According to r²SCAN+rVV10, a surface Si atom (bonded to 4 Si, and to Al of the adsorbate; 1.7 Å below the adsorbate-free surface's top heavy atom) beside intact adsorbed AlHMe2 on bare Si(100) in the p(2×2) buckled-dimer reconstruction (surface coverage 0.85 nm⁻²) (remark: at best metastable, as a reacted form is lower) has a shortest Si-Si bond distance of 2.36 Å, a length of the longest silicon–silicon bond of 2.47 Å and a surface–adsorbate Si–Al bond length of 2.42 Å. At the ωB97M-V/SMD//B3LYP-D4 level, TS2 for Si–O cleavage in Si(OH)<sub>2</sub>F-OSi(OH)<sub>3</sub> (SiO<sub>2</sub> cluster model) by F⁻ in water (3 further explicit waters, etchant at 1 mol/L, associative path; at this point: Si-O breaks) shows a Si-O Wiberg bond order (bond to the leaving group) of 0.13, an IAO partial charge of the central Si of 2.01 e and an IAO partial charge of the leaving oxygen atom of -1.05 e.